Calculated properties

| Formula | Symmetry | Method | Shear modulus G [GPa] | Modulus of elasticity [GPa] |
|---|---|---|---|---|
| orthorhombic zinc silicon nitride | - | r2SCAN+rVV10 | 127 | 320 |
| Ti5Tc4Co2 | #63 | r2SCAN | 100 | 258 |
| BaLaHf2N4 | #99 | r2SCAN | 35 | 97 |
| NiCo2Ta3Te6 | #157 | r2SCAN+rVV10 | 24 | 62 |
| molybdenum trioxide | #173 | r2SCAN+U | 38 | 89 |
| rock-salt MnN | Fm-3m | r2SCAN | 129 | 320 |
| ZnGa2GeP4 | #121 | r2SCAN | 57 | 139 |
| HfGa2Al | #164 | r2SCAN | 45 | 120 |
| Ta2Nb3C4 | #12 | r2SCAN | 169 | 418 |
| ZnNiWO6 | #102 | r2SCAN+U | 95 | 248 |
| Ti9MoN10 | #83 | r2SCAN | 189 | 470 |
| GaAlTe2 | #8 | r2SCAN+rVV10 | 14 | 34 |
| Y3Mn4Fe4ScO16 | P1 | r2SCAN | 55 | 147 |
| Th5Be4Ga2Ge2Si3 | #156 | r2SCAN | 73 | 178 |
| BeCdSi2As4 | I-4 | r2SCAN | 46 | 115 |
| AlSbSiO6 | #102 | r2SCAN | 159 | 394 |
| magnesium orthotellurate | #148 | r2SCAN | 77 | 194 |
| Mg2VO3 | #71 | r2SCAN+U | 126 | 305 |
| BaNi20N4 | #123 | r2SCAN | 37 | 99 |
| KY4Ge5 | #63 | PBEsol | 36 | 86 |
| LaY7O12 | C2/c | r2SCAN | 62 | 163 |
| Ag3CdAl2 | #187 | r2SCAN | 40.9 | 108 |
| SrSi2O2 | P-3m1 | r2SCAN | 53 | 132 |
| TiVO4(OH) | Cc | r2SCAN+U+rVV10 | 24 | 62 |
| ThCr2Si2-type SmNi2As2 | - | r2SCAN | 57 | 148 |
| RhPd4Ga2Ge | Pbam | r2SCAN+rVV10 | 46 | 128 |
| Nb2Mo4PdHg5C4 | R-3m | r2SCAN | 48 | 128 |
| KTl3UO5 | #8 | r2SCAN | 18 | 46 |
| TiNi2Cu | #139 | r2SCAN | 87 | 228 |
| PrAcAl2O6 | #225 | r2SCAN | 143 | 349 |
| Ti4Ni3Pd9 | P-6m2 | r2SCAN | 89 | 233 |
| Li4BaSrCaSi2N6 | #1 | r2SCAN | 43 | 110 |